| crystal | case | functional | remark | mean dopant-site bond length (CN = 4) [Å] |
|---|---|---|---|---|
| kesterite CZGeS | Ga_Cu defect (site 1 of 2), 1-in-8 replacement | DFT-r2SCAN | doubtful: two programs disagree under PBEsol | 2.309 |